Simulation summary

Q: What does GGA-PBE give for a substitutional Ta impurity at the Ti site (Ta_Ti) in Ti2CSn MAX phase (P63/mmc) (x_Ta = 25%)?
A: The electronic DOS in a window of about ±0.4 eV centered on the Fermi energy is 0.508 states/eV per atom.

Task: estimate the r²SCAN result for monoclinic Al3InN2As2 (Pm).
Answer: electronic DOS in a window of about ±0.4 eV centered on the Fermi energy 0.101 states/eV per atom

Q: What does r²SCAN give for a 2D sheet of trigonal GaScS3 (P3m1) (1-layer slab) (remark: doubtful)?
A: The conduction band minimum below the vacuum level is 5.96 eV.

Q: What does HSE06 give for a neutral Se monovacancy (V_Se) in a sheet of PtSe2 (supercell of 36 atoms)?
A: The calculated largest E_g near the Fermi energy is 0.997 eV and the calculated energy gap between occupied and unoccupied states is 0.997 eV.